Formula & Case & Functional & Remark & Result \\
\hline
amorphous Al2O3 with 7.2 OH per nm² & reaction O-H* + Mo(NtBu)2(NMe2)2 → O-Mo(NtBu)2(NMe2)* + HNMe2 (Mo(NtBu)2(NMe2)2 = bis(tert-butylimido)bis(dimethylamido)molybdenum) at a full inhibitor layer of bis(dimethylamino)dimethylsilane (bound by SiMe2(NMe2)2 + H* → SiC4H12N* + C2H7N; 1.8 per nm²), 1.11 nm² cell, gas at 10 Pa & transition-state theory on rev-vdW-DF2//r2SCAN+rVV10 & not checked against measurements; an unconfirmed saddle; one patch of a glass that a learned potential made; the slab has a lower form; with estimated vibrations & log10 of the reverse rate constant in s⁻¹ at 250 °C 10.4; log10 of the reactive sticking probability at 250 °C -18.3 \\
bare Cu(111) slab & reaction Hf(NMe2)4 → C8H23HfN4* + H* (by C-H scission; Hf(NMe2)4 = tetrakis(dimethylamido)hafnium) at a full inhibitor layer of 3-hexyne (bound by hexyne → C6H9* + ½ H2; 2.7 per nm²), in-plane cell area 1.48 nm², pressure of the gas 10 Pa & transition-state theory on optB88-vdW//r2SCAN+rVV10 & not checked against measurements; a product has no bond to the surface, and might desorb; an unconfirmed saddle; the inhibitors move aside, over an unknown barrier; with estimated vibrations & log10 of the reverse rate constant in s⁻¹ at 250 °C 12.3 \\
amorphous HfO2 with 6.7 OH per nm² & reaction Hf(NEtMe)4 → HfC12H32N4(H)* (in which the surface's O-H bond parts, with what it took from the surface in brackets; Hf(NEtMe)4 = tetrakis(ethylmethylamido)hafnium) at a full inhibitor layer of acetic acid (bound by AcOH + OH* → C2H3O2* + H2O; 6.7 per nm²), less one molecule per cell,, 1.19 nm² cell, gas at 10 Pa & transition-state theory on optB88-vdW//r2SCAN+rVV10 & not checked against measurements; one patch of a glass that a learned potential made; with estimated vibrations & log10 of the reverse rate constant in s⁻¹ at 250 °C -2.2 \\
bare Ru(0001) slab & reaction MoCl5 → MoCl4* + Cl* at a full inhibitor layer of trimethoxy(propyl)silane (bound by Si(nPr)(OMe)3 → SiC6H15O3* + ½ H2; 1.9 per nm²), in-plane cell area 1.57 nm², pressure of the gas 10 Pa & transition-state theory on optB88-vdW//r2SCAN+rVV10 & not checked against measurements; an unconfirmed saddle; the inhibitors move aside, over an unknown barrier; with estimated vibrations & log10 of the reverse rate constant in s⁻¹ at 400 °C 12.5 \\
TiN(100) (clean surface) & reaction RuO4 → RuO3* + O* at a full inhibitor layer of N,N-dimethylaniline (bound by PhNMe2 → C8H10N* + ½ H2; 2.2 per nm²), less one molecule per cell,, in-plane cell area 1.78 nm², pressure of the gas 10 Pa & transition-state theory on optB88-vdW//r2SCAN+rVV10 & not checked against measurements; from a constrained structure, not a true saddle; its electronic state is in doubt; other bonds change too; with estimated vibrations & log10 of the reverse rate constant in s⁻¹ at 250 °C 7.2 \\
amorphous SiO$_{2}$ with 4.1 OH/nm² & reaction O-H* + Hf(OtBu)4 → O-Hf(OtBu)3* + tBuOH (Hf(OtBu)4 = tetrakis(tert-butoxo)hafnium) at a full inhibitor layer of bis(dimethylamino)dimethylsilane (bound by SiMe2(NMe2)2 + H* → SiC4H12N* + C2H7N; 2.1 per nm²), in-plane cell area 1.45 nm², pressure of the gas 10 Pa & transition-state theory on ωB97M-V//r2SCAN+rVV10 & not checked against measurements; one patch of a glass that a learned potential made; the slab has a lower form; with estimated vibrations & log10 of the reverse rate constant in s⁻¹ at 250 °C 4.9; log10 of the desorption rate constant of the gaseous product in s⁻¹ at 250 °C 11.7; log10 of the reactive sticking probability at 250 °C -13.0 \\
bare Mo(110) slab & reaction Mo(MeCp)(CO)2(NO) → O* + C8H7MoNO2* (Mo(MeCp)(CO)2(NO) = dicarbonyl(methylcyclopentadienyl)(nitrosyl)molybdenum) at a full inhibitor layer of bis(dimethylamino)dimethylsilane (bound by SiMe2(NMe2)2 → SiC6H17N2* + ½ H2; 2.0 per nm²), less one molecule per cell,, in-plane cell area 1.54 nm², pressure of the gas 10 Pa & transition-state theory on r2SCAN+rVV10 & not checked against measurements; from a constrained structure, not a true saddle; with estimated vibrations & log10 of the reverse rate constant in s⁻¹ at 250 °C -14.4; log10 of the reactive sticking probability at 250 °C 0.0 \\
bare W(110) slab & reaction C6H18NSi2* + H2O → SiMe3(NHSiMe3) + OH* at a full inhibitor layer of hexamethyldisilazane (bound by SiMe3(NHSiMe3) → Si2C6H18N* + ½ H2; 2.0 per nm²), in-plane cell area 1.48 nm², pressure of the gas 10 Pa & transition-state theory on optB88-vdW//r2SCAN+rVV10 & r2SCAN+rVV10 missed its lab check on layers' densities and losses; a higher saddle may lie on the way; some of the layer's molecules broke further as it was packed & log10 of the reverse rate constant in s⁻¹ at 250 °C 1.3; log10 of the reactive sticking probability at 250 °C -2.0 \\